Calculated properties

DFT-r2SCAN run on Hf2MoB6 (space group P6/mmm) finished: imaginary dielectric function ε_2 (interband only) at 0.5 eV = 58, imaginary dielectric function ε_2 (interband only) at 0.75 eV = 36, imaginary dielectric function ε_2 (interband only) at 1 eV = 27, imaginary dielectric function ε_2 (interband only) at 1.25 eV = 20, imaginary dielectric function ε_2 (interband only) at 1.5 eV = 15, imaginary dielectric function ε_2 (interband only) at 2 eV = 13
DFT-r2SCAN run on Sr2La4Sn3O2 (space group I4/mmm) finished: imaginary dielectric function ε_2 (interband only) at 3 eV = 9.3, imaginary dielectric function ε_2 (interband only) at 5 eV = 5.1